Computed values

Compound	Case	Method	Remark	Decadic logarithm of the molecular desorption rate constant in s⁻¹ at 250 °C	Decadic logarithm of the molecular desorption rate constant in s⁻¹ at 400 °C	Decadic logarithm of the molecular desorption rate constant in s⁻¹ at 550 °C
OH-terminated amorphous SiO2 (4.1 OH nm⁻²)	WCl5 adsorbed on a full inhibitor layer of (dimethylamino)trimethylsilane (bound by SiMe3(NMe2) + H* → SiC3H9* + C2H7N; 2.8 per nm²), 1.45 nm² cell	transition-state theory on optB88-vdW//r²SCAN+rVV10	not checked against measurements; one patch of a glass that a learned potential made; the slab has a lower form; with estimated vibrations	11.0	12.3	13.1